Simulation summary

Compound	Space group	Case	Functional	Remark	Work function Φ [eV]
tetragonal NbNiO₄ (100) surface	I4₁md, No. 109	9.8 Å thick film	DFT-PBEsol	-	6.7
tetragonal AlLa₂Mg (110) surface	P4/mmm, No. 123	8.0 Å thick film	r2SCAN+D3(BJ)-ATM	doubtful: the cells may differ in a second way, such as a distortion that only some of them made, so their differences needn't come from the stated change	3.2
monoclinic Mo₂W₂NbS₁₀	Cm, No. 8	sheet, number of layers: 1	rVV10	-	5.9
tetragonal RhRuZr₄ (101) surface	P4/mmm, No. 123	15.6 Å thick film	r2SCAN+SOC	-	3.0
cubic ZnCoRuTa (110) surface	F-43m, No. 216	16.9 Å thick film	DFT-PBEsol	-	4.7
Ta3Au2	I4/mmm	(001) surface, 7.6 Å film	HSE03	-	4.8
cubic IrScLiSb (110) surface	F-43m, No. 216	6.8 Å thick film	DFT-r2SCAN	-	2.5
cubic InAg₂Y (110) surface	Fm-3m, No. 225	9.7 Å thick film	DFT (LDA)	-	4.2
Co₂Ir₂Ru	-	(0001) film, thickness t ≈ 10 Å (ordered-cell indices)	DFT-r2SCAN	doubtful: the cell isn't fully relaxed	5.5
Ag2Al	P21/m	(010) surface, 7.5 Å film	TM	-	4.2
tetragonal Ni₄Rh₃ (001) surface	I4/mmm, No. 139	12.2 Å thick film	r2SCAN+rVV10	-	5.1
tetragonal ordered Hf₀.₅Zr₀.₅TiAs (100) surface	I4mm, No. 107	5.6 Å thick film	HISS	-	3.7
Fe2PtNi	I4/mmm	(100) surface, 7.3 Å film	DFT-HSE06	-	4.4
cubic Sn₂Rh (311) surface	Fm-3m, No. 225	11.4 Å thick film	DFT-HSE06	doubtful	4.6
LuHCl	R-3m	sheet, 2 layers	optPBE-vdW	-	3.4
hexagonal NiPdCo₄ (11-20) surface	P-6m2, No. 187	7.6 Å thick film	DFT-HSE06	-	4.4
tetragonal Ni₄CaSi₂ (001) surface	P4₂/mnm, No. 136	7.2 Å thick film	DFT-PBEsol	-	4.0
tetragonal Ga₄Co₅Mg (110) surface	P4/mmm, No. 123	8.1 Å thick film	DFT-r2SCAN	doubtful	4.5
Nb7Ru	I4/mmm	(100) surface, 11.4 Å film	DFT-PBEsol	-	4.5
tetragonal AlCu₂ (001) surface	I4₁/amd, No. 141	11.1 Å thick film	r2SCAN+D3(BJ)-ATM	doubtful	4.5
orthorhombic Ga₂Ru (001) surface	Fddd, No. 70	13.0 Å thick film	r2SCAN+D3(BJ)-ATM	-	4.4
hexagonal NiMoAs (10-10) surface	P-62m, No. 189	15.5 Å thick film	DFT-PBEsol	-	4.3
MnSi2	I4/mmm	(001) surface, 11.0 Å film	DFT (LDA)	-	4.7
CoCu2Al4	Cm	(010) surface, 4.1 Å film	PBEsol+SOC	-	4.4
monoclinic Sn₄Ni₂Pd (001) surface	C2/m, No. 12	15.2 Å thick film	DFT (LDA)	-	4.4
AuO	C2/c	(001) surface, 10.2 Å film	DFT (LDA)	-	6.2
hexagonal In₃PdIr₂Mg₃ (10-10) surface	P-62m, No. 189	19.9 Å thick film	DFT-HSE06	-	4.1
monoclinic Pd₂Ca₂Ge (010) surface	C2/c, No. 15	11.2 Å thick film	DFT-HSE06	-	3.4
CoRuNb	-	(11-20) film, roughly 8 Å in thickness, outermost Co sites occupied by Cu	DFT-PBEsol	-	5.0
Au₃BaGe	-	(100) film, thickness: approx. 12 Å, indexing: ordered cell, substitution: Ag for outermost Au	vdW-DF2	-	4.0
tetragonal Cu₃Pt₄ (100) surface	I4/mmm, No. 139	6.8 Å thick film	DFT-HSE06	-	4.8
IrPt3Sb8	R-3	(0001) surface, 11.2 Å film	vdW-DF2	-	4.5